Within DFT-PBE, WSSe [R3m] (remark: doubtful: it includes the strain energy of another functional's geometry) is found to have a formation enthalpy of -0.67 eV atom⁻¹. ZrPtS4 [P2/m] was studied in r²SCAN+SOC (remark: doubtful: it includes the strain energy of another functional's geometry), where its formation enthalpy equals -1.02 eV atom⁻¹.